Simulation summary

Formula	Case	Functional	Remark	XPS chemical shift of Zr 3d5/2 from the substrate component [eV]
hydroxylated monoclinic ZrO2(-111), with 4.5 bridging OH per nm²	surface Zr atom (bonded to 7 O, and to F of the adsorbate; 0.9 Å below the adsorbate-free surface's top heavy atom) beside reacted XeF2 (split into Xe (with no bond to the surface) and 2 × F (on Zr)), coverage 0.75 per nm²	HSE06 ΔSCF on r2SCAN+rVV10 geometries	its lab check passed, but had no case like this; other products may be lower; less sure for a transition metal in a compound	0.36